A Ga atom (bonded to 4 O at 1.84 to 1.86 Å) in non-crystalline Ga2O3 (quenched sample no. 4, free of defects) was studied in HSE06 on r²SCAN geometries (remark: such values missed their lab check; a learned potential made the glass), where its quadrupole coupling C_Q of ⁷¹Ga equals 13.6 MHz.
A Ga atom (bonded to 4 O; 3.44 Å from the defect) at an O vacancy holding one H (charge -1; as H on metal; the missing O was bonded to 2 In and 1 Zn; nearest metals In at 1.8 Å, In at 1.8 Å, Zn at 2.0 Å, Ga at 3.0 Å and Ga at 3.4 Å) in a-InGaZnO4 obtained at a quenching rate of 3 K ps⁻¹ was studied in DFT (r2SCAN) (remark: such values missed their lab check; a learned potential made the glass; metals trap two of the electrons, and in HSE06 such forms are almost never as stable as charge +1), where its quadrupole coupling C_Q of ⁷¹Ga equals -19.1 MHz and its field-gradient asymmetry η equals 0.71.
Within r²SCAN with semicore states, a Ga atom (bonded to 4 O at 1.82 to 1.98 Å) in a-Ga-Zn-O (cation ratio Ga:Zn = 2:1) (quenched sample no. 2, free of defects) (remark: such values missed their lab check; a learned potential made the glass) is found to have a quadrupole coupling C_Q of ⁷¹Ga of 28.9 MHz.
A Ga atom (bonded to 4 O; 3.19 Å from the defect) at interstitial H (charge -1; as H on metal; nearest metals In at 1.8 Å, Ga at 1.9 Å, Ga at 3.2 Å, In at 3.3 Å and Ga at 3.7 Å) in a-In-Ga-O (cation ratio In:Ga = 1:2) was studied in DFT (r2SCAN) (remark: such values missed their lab check; a learned potential made the glass; usually not the lowest form at this charge), where its quadrupole coupling C_Q of ⁷¹Ga equals 15.3 MHz and its field-gradient asymmetry η equals 0.84.
Within HSE06 on r²SCAN geometries, a Ga atom (bonded to 5 O; to 4 O without the defect; 3.48 Å from the defect) at interstitial H (charge +1; as a hydroxyl; nearest metals Zn at 2.5 Å, In at 2.5 Å, Ga at 2.5 Å, Zn at 2.6 Å and In at 2.7 Å) in amorphous 1:3:2 indium-gallium-zinc oxide (remark: such values missed their lab check; a learned potential made the glass) is found to have a quadrupole coupling C_Q of ⁷¹Ga of 6.5 MHz.
Within HSE06 on r²SCAN geometries, a Ga atom (bonded to 4 O; 3.28 Å from the defect) at interstitial H (charge -1; as a hydroxyl; nearest metals Ga at 2.4 Å, In at 2.6 Å, Zn at 2.9 Å, Ga at 3.1 Å and Ga at 3.3 Å) in amorphous 1:1:2 indium-gallium-zinc oxide (remark: such values missed their lab check; a learned potential made the glass; metals trap two of the electrons, and in HSE06 such forms are almost never as stable as charge +1; includes a lasting rearrangement of the glass) is found to have a quadrupole coupling C_Q of ⁷¹Ga of -13.4 MHz.